DFT results

Task: estimate the r2SCAN+rVV10 result for amorphous Si95B5 oxynitride with 62% N (remark: a learned potential made the glass).
Answer: density 2.781 g/cm³, Young's modulus 181 GPa, mean coordination of the cations 3.95, mean bond length 1.695 Å and formation energy -1.68 eV/atom

Task: estimate the r2SCAN+rVV10 result for amorphous Hf59Al18Zr18Si5 oxide (remark: a learned potential made the glass).
Answer: density 7.312 g/cm³, Young's modulus 127 GPa, mean coordination of the cations 5.89, mean bond length 2.046 Å and formation energy -3.58 eV/atom

Task: estimate the r2SCAN with HSE06's shift result for a-GeSbSeS (atomic ratio Ge:Sb:Se:S = 16:21:40:23) (remark: a learned potential made the glass).
Answer: refractive index at 1550 nm 2.658

Task: estimate the r2SCAN with HSE06's shift result for a-Si:H (57 at.% Si and 43 at.% H, density 2.019 g/cm³) (remark: a learned potential made the glass; this method failed a lab check: refractive index).
Answer: refractive index at 633 nm 3.258

Q: What does r2SCAN with HSE06's shift give for amorphous Hf59La41 oxynitride with 45% N (remark: a learned potential made the glass)?
A: The calculated Tauc gap is 3.26 eV and the refractive index at 633 nm is 2.373.

Q: What does r2SCAN+rVV10 give for a-Si–Zn–Mg–O (27.3 at.% Si, 5.1 at.% Zn, 4 at.% Mg and 63.6 at.% O) (remark: a learned potential made the glass)?
A: The density is 2.642 g/cm³, the Young's modulus is 67.4 GPa, the mean coordination of the cations is 4.03, the mean bond length is 1.717 Å and the formation energy is -2.81 eV/atom.

Q: What does r2SCAN+rVV10 give for a-Ti–La–Si–O (17.4 at.% Ti, 9.1 at.% La, 8.4 at.% Si and 65.2 at.% O) (remark: a learned potential made the glass)?
A: The density is 4.299 g/cm³, the Young's modulus is 96.3 GPa, the mean coordination of the cations is 5.66, the mean bond length is 2.093 Å and the formation energy is -3.37 eV/atom.

Task: estimate the DFT (r2SCAN) result for amorphous Si39B31Al15Ti15 oxide (remark: a learned potential made the glass).
Answer: static dielectric constant 5.53